{"formula": "potassium dichloroargentate", "sg": "Pmn21", "xc": "r2SCAN+rVV10", "enthalpy of formation [eV/atom]": -1.45}
{"formula": "IrSbS", "sg": "Pca21", "xc": "r2SCAN+rVV10", "magnetic moment [μB/atom]": 0.00}